First-principles data

Compound; Symmetry; System; Method; Density of states within about 0.4 eV of the Fermi level [states/eV per atom]
hexagonal Ti₄InBiN₂; P6̄m2; oxygen-for-nitrogen substitution (O(N)), 1/8 substitution; DFT-PBEsol; 0.628